Computed values

compound, space group, functional, average Ba Bader charge [e], average Sr Bader charge [e], average As Bader charge [e], average N Bader charge [e]
orthorhombic SrBa3As2N, Immm, r²SCAN+rVV10, 1.30, 1.40, -1.85, -1.59